CoGaMnNb(110) surface (F-43m, no. 216), 4.2 Å thick film | hybrid DFT (HSE06) (remark: doubtful: it includes the strain energy of another functional's geometry) | surface energy: 1.25 J/m²
Co3CuTaTi (R3m, no. 160), scandium dopant on a titanium site, on 1 of 4 sublattice sites | DFT-PBEsol | density of states within about 0.4 eV of the Fermi level: 1.313 states/eV per atom